DFT results

BaIn2Te4 (barium indium telluride) (space group Cccm, #66), temperature: 300
functional: Boltzmann equation in PET-MAD, on a structure that the potential relaxed and DFT didn't
average lattice thermal conductivity at room temperature from the Boltzmann transport equation with a machine-learned potential: 1.21 W/m·K
MLIP-BTE lattice thermal conductivity κ_L in the best-conducting direction at room temperature: 1.62 W/m·K
κ_L along the lowest-κ direction at room temperature (MLIP, BTE): 1.01 W/m·K
MLIP-based Boltzmann-transport lattice thermal conductivity anisotropy (highest/lowest direction) at room temperature: 1.60
average isotopically pure lattice thermal conductivity at room temperature (BTE, machine-learning potential): 1.22 W/m·K
average phonon broadening relative to mode frequency at room temperature from the BTE with a machine-learning force field: 1.9 %

baddeleyite-type NbON, temperature: 300, grain: 20
functional: Boltzmann equation in PET-MAD, on a structure that the potential relaxed and DFT didn't
average lattice thermal conductivity at room temperature from the Boltzmann transport equation with a machine-learned potential: 19.20 W/m·K
MLIP-BTE lattice thermal conductivity κ_L in the best-conducting direction at room temperature: 20.72 W/m·K
κ_L along the lowest-κ direction at room temperature (MLIP, BTE): 17.48 W/m·K
MLIP-based Boltzmann-transport lattice thermal conductivity anisotropy (highest/lowest direction) at room temperature: 1.19
average isotopically pure lattice thermal conductivity at room temperature (BTE, machine-learning potential): 19.21 W/m·K
average phonon broadening relative to mode frequency at room temperature from the BTE with a machine-learning force field: 1.0 %

Li2Th3As2O4 (space group P4/nmm, #129), temperature: 300
functional: Boltzmann equation in PET-MAD, on a structure that the potential relaxed and DFT didn't
average lattice thermal conductivity at room temperature from the Boltzmann transport equation with a machine-learned potential: 6.28 W/m·K
MLIP-BTE lattice thermal conductivity κ_L in the best-conducting direction at room temperature: 8.25 W/m·K
κ_L along the lowest-κ direction at room temperature (MLIP, BTE): 2.35 W/m·K
MLIP-based Boltzmann-transport lattice thermal conductivity anisotropy (highest/lowest direction) at room temperature: 3.51
average isotopically pure lattice thermal conductivity at room temperature (BTE, machine-learning potential): 6.43 W/m·K
average phonon broadening relative to mode frequency at room temperature from the BTE with a machine-learning force field: 1.4 %

LuSF (space group Pnma, #62), temperature: 300
functional: Boltzmann equation in PET-MAD, on a structure that the potential relaxed and DFT didn't
average lattice thermal conductivity at room temperature from the Boltzmann transport equation with a machine-learned potential: 3.69 W/m·K
MLIP-BTE lattice thermal conductivity κ_L in the best-conducting direction at room temperature: 4.86 W/m·K
κ_L along the lowest-κ direction at room temperature (MLIP, BTE): 2.44 W/m·K
MLIP-based Boltzmann-transport lattice thermal conductivity anisotropy (highest/lowest direction) at room temperature: 1.99
average isotopically pure lattice thermal conductivity at room temperature (BTE, machine-learning potential): 3.69 W/m·K
average phonon broadening relative to mode frequency at room temperature from the BTE with a machine-learning force field: 2.6 %

YZnAsS (space group P3m1, #156), temperature: 300
functional: Boltzmann equation in PET-MAD, on a structure that the potential relaxed and DFT didn't
average lattice thermal conductivity at room temperature from the Boltzmann transport equation with a machine-learned potential: 6.80 W/m·K
MLIP-BTE lattice thermal conductivity κ_L in the best-conducting direction at room temperature: 7.29 W/m·K
κ_L along the lowest-κ direction at room temperature (MLIP, BTE): 5.84 W/m·K
MLIP-based Boltzmann-transport lattice thermal conductivity anisotropy (highest/lowest direction) at room temperature: 1.25
average isotopically pure lattice thermal conductivity at room temperature (BTE, machine-learning potential): 6.86 W/m·K
average phonon broadening relative to mode frequency at room temperature from the BTE with a machine-learning force field: 1.7 %

NaLa2PaO6 (sodium lanthanum protactinium oxide) (space group P-3m1, #164), temperature: 300
functional: Boltzmann equation in PET-MAD, on a structure that the potential relaxed and DFT didn't
average lattice thermal conductivity at room temperature from the Boltzmann transport equation with a machine-learned potential: 2.65 W/m·K
MLIP-BTE lattice thermal conductivity κ_L in the best-conducting direction at room temperature: 3.13 W/m·K
κ_L along the lowest-κ direction at room temperature (MLIP, BTE): 1.69 W/m·K
MLIP-based Boltzmann-transport lattice thermal conductivity anisotropy (highest/lowest direction) at room temperature: 1.85
average isotopically pure lattice thermal conductivity at room temperature (BTE, machine-learning potential): 2.66 W/m·K
average phonon broadening relative to mode frequency at room temperature from the BTE with a machine-learning force field: 5.1 %

Li2B2Se5 (space group Cmcm), temperature: 300
functional: Boltzmann equation in PET-MAD, on a structure that the potential relaxed and DFT didn't
average lattice thermal conductivity at room temperature from the Boltzmann transport equation with a machine-learned potential: 1.32 W/m·K
MLIP-BTE lattice thermal conductivity κ_L in the best-conducting direction at room temperature: 1.62 W/m·K
κ_L along the lowest-κ direction at room temperature (MLIP, BTE): 0.98 W/m·K
MLIP-based Boltzmann-transport lattice thermal conductivity anisotropy (highest/lowest direction) at room temperature: 1.67
average isotopically pure lattice thermal conductivity at room temperature (BTE, machine-learning potential): 1.36 W/m·K
average phonon broadening relative to mode frequency at room temperature from the BTE with a machine-learning force field: 3.6 %

Cs2MoO2F4 (space group Cm, #8), temperature: 300
functional: Boltzmann equation in PET-MAD, on a structure that the potential relaxed and DFT didn't
average lattice thermal conductivity at room temperature from the Boltzmann transport equation with a machine-learned potential: 0.71 W/m·K
MLIP-BTE lattice thermal conductivity κ_L in the best-conducting direction at room temperature: 0.83 W/m·K
κ_L along the lowest-κ direction at room temperature (MLIP, BTE): 0.51 W/m·K
MLIP-based Boltzmann-transport lattice thermal conductivity anisotropy (highest/lowest direction) at room temperature: 1.63
average isotopically pure lattice thermal conductivity at room temperature (BTE, machine-learning potential): 0.71 W/m·K
average phonon broadening relative to mode frequency at room temperature from the BTE with a machine-learning force field: 7.7 %

KYO2 (potassium yttrium oxide) (space group R-3m, #166), temperature: 300, grain: 20
functional: Boltzmann equation in PET-MAD, on a structure that the potential relaxed and DFT didn't
average lattice thermal conductivity at room temperature from the Boltzmann transport equation with a machine-learned potential: 7.01 W/m·K
MLIP-BTE lattice thermal conductivity κ_L in the best-conducting direction at room temperature: 9.02 W/m·K
κ_L along the lowest-κ direction at room temperature (MLIP, BTE): 2.99 W/m·K
MLIP-based Boltzmann-transport lattice thermal conductivity anisotropy (highest/lowest direction) at room temperature: 3.02
average isotopically pure lattice thermal conductivity at room temperature (BTE, machine-learning potential): 7.04 W/m·K
average phonon broadening relative to mode frequency at room temperature from the BTE with a machine-learning force field: 2.2 %

tetragonal BaWO4, temperature: 300
functional: Boltzmann equation in PET-MAD, on a structure that the potential relaxed and DFT didn't
average lattice thermal conductivity at room temperature from the Boltzmann transport equation with a machine-learned potential: 2.44 W/m·K
MLIP-BTE lattice thermal conductivity κ_L in the best-conducting direction at room temperature: 2.68 W/m·K
κ_L along the lowest-κ direction at room temperature (MLIP, BTE): 1.94 W/m·K
MLIP-based Boltzmann-transport lattice thermal conductivity anisotropy (highest/lowest direction) at room temperature: 1.38
average isotopically pure lattice thermal conductivity at room temperature (BTE, machine-learning potential): 2.45 W/m·K
average phonon broadening relative to mode frequency at room temperature from the BTE with a machine-learning force field: 2.7 %
lab value: thermal conductivity = 3 W/(m K) (tetragonal)

CuGaO2 (space group R-3m), temperature: 300, grain: 20
functional: Boltzmann equation in PET-MAD, on a structure that the potential relaxed and DFT didn't
average lattice thermal conductivity at room temperature from the Boltzmann transport equation with a machine-learned potential: 25.43 W/m·K
MLIP-BTE lattice thermal conductivity κ_L in the best-conducting direction at room temperature: 39.22 W/m·K
κ_L along the lowest-κ direction at room temperature (MLIP, BTE): 18.54 W/m·K
MLIP-based Boltzmann-transport lattice thermal conductivity anisotropy (highest/lowest direction) at room temperature: 2.12
average isotopically pure lattice thermal conductivity at room temperature (BTE, machine-learning potential): 25.92 W/m·K
average phonon broadening relative to mode frequency at room temperature from the BTE with a machine-learning force field: 2.0 %

Zn2Al2Te5 (zinc aluminum telluride) (space group Imm2, #44), temperature: 300, grain: 50
functional: Boltzmann equation in PET-MAD (on a structure that the potential relaxed and DFT didn't)
average lattice thermal conductivity at room temperature from the Boltzmann transport equation with a machine-learned potential: 6.00 W/m·K
MLIP-BTE lattice thermal conductivity κ_L in the best-conducting direction at room temperature: 8.50 W/m·K
κ_L along the lowest-κ direction at room temperature (MLIP, BTE): 4.30 W/m·K
MLIP-based Boltzmann-transport lattice thermal conductivity anisotropy (highest/lowest direction) at room temperature: 1.95
average isotopically pure lattice thermal conductivity at room temperature (BTE, machine-learning potential): 6.20 W/m·K
average phonon broadening relative to mode frequency at room temperature from the BTE with a machine-learning force field: 0.9 %